First-principles data

## Sn2PtNiLa [P4/nmm]
TM results
volume: 20.8 Å³ per atom

## C2Cl4N3P [Cmcm], at 1 GPa
HSE06+D3 results
volume: 18.8 Å³ per atom

## HgZn3S4 [P3m1], -1% biaxial strain in the (0001) plane
TASK results
theoretical minimum direct band gap: 2.005 eV

## Zn2OCl2 [Fddd]
HSE06 results
a: 6.645 angstrom
lattice constant b: 9.987 angstrom
cell parameter along the c axis: 10.53 angstrom
D_calc: 4.140 g cm⁻³
mean nearest-neighbor separation: 2.172 angstrom
minimum distance from Cl to its nearest neighbors: 2.438 angstrom

## Sc2Ni11AuIn2 [I4/mmm]
PET-OMat-S (machine-learned potential) results
compression modulus: 149 GPa

## Ag4Ni2PtCo [I4mm]
EAM (force field) results
volume: 14.6 Å³ per atom

## Pb6SiS8 [F-43m]
HSE06 results
D_calc: 4.881 g cm⁻³
mean nearest-neighbor separation: 2.460 angstrom
a: 12.76 angstrom
mean first-shell distance ⟨R⟩ for the S site: 2.503 angstrom

## Cu2AgScF8 [I-4], +2.4% biaxial strain in the (001) plane
r2SCAN+D3(BJ)-ATM results
highest spin moment of any atom: 0.767 μB
E(ε) − E(0): 6.928 meV atom⁻¹
⟨σ∥⟩ (tension positive): 3.839 GPa

## alpha-bismuth ferrite
TM results
magnetic moment: 0.00 μB/atom
experimental value: BiFeO3 (perovskite): saturation moment per atom = 0.01 μB (in a saturating field, 5 K, weak ferromagnetism of canted antiferromagnet, epitaxial film, SQUID magnetometry)

## InPd2Ti [P4/mmm]
MACE-MPA-0 (machine-learned potential) results
compression modulus: 105 GPa

## Ni4ReY [F-43m], on the lattice of YMnNi4
r2SCAN+rVV10 results
magnetic moment: 0.67 μB/atom

## ZnSnTe2 [P3m1]
rev-vdW-DF2 results
Hill shear modulus: 11.39 GPa
Hill-averaged Young's modulus: 29.35 GPa
elastic constant C11: 55.00 GPa
elastic constant C12: 22.62 GPa
elastic constant C13: 10.96 GPa
elastic constant C33: 26.87 GPa

## Co8Ti [I4/mmm], -2.4% uniaxial strain along [001], other dimensions held
PBEsol results
remark: doubtful
E(ε) − E(0): 6.478 meV atom⁻¹

## VHf2S4Te2 [Cm]
r2SCAN+SOC results
magnetic moment: 0.16 μB/atom

## InAl3STe5 [Cm], at 3 GPa
DD-r2SCANH results
theoretical minimum direct band gap: 1.313 eV

## Zn4HgSeTe4 [Cm], at 4.5 GPa
CAM-B3LYP results
theoretical minimum direct band gap: 4.519 eV